DFT results

compound  symmetry  functional  remark  magnetic moment [μB per atom]
Mn3SeO8  P2  DFT-PBEsol  not the ground state  0.7
FeCo9Pt2 intermetallic  P3m1  DFT-PBEsol  -  1.5